{"formula": "gas-phase ion-pair formation e⁻ + GeH3(NEtMe) → GeH2(NEtMe)⁺ + H⁻ + e⁻", "xc": "ωB97M-V//ωB97X-D3(BJ)", "remark": "not checked against measurements", "thermochemical threshold energy at 0 K [eV]": 8.94}
{"formula": "gas-phase ion-pair formation e⁻ + Mo(iPr)F5 → MoF5⁻ + iPr⁺ + e⁻", "xc": "ωB97M-V//ωB97X-D3(BJ)", "remark": "not checked against measurements; far from the other functionals", "thermochemical threshold energy at 0 K [eV]": 4.87}
{"formula": "gas-phase dissociative ionization e⁻ + Rh(acac)(chd) → Rh(chd) + acac⁺ (rearranged) + 2 e⁻", "case": "acac: acetylacetonato, chd: 1,3-cyclohexadiene", "xc": "PBE0-D3(BJ)//ωB97X-D3(BJ)", "remark": "not checked against measurements", "thermochemical threshold energy at 0 K [eV]": 12.83}
{"formula": "electron-induced gas-phase heterolytic cleavage of GaH2(NiPr2) to GaH2⁻ and NiPr2⁺ with rearrangement of the cation", "xc": "ωB97M-V//ωB97X-D3(BJ)", "remark": "not checked against measurements", "thermochemical threshold energy at 0 K [eV]": 7.27}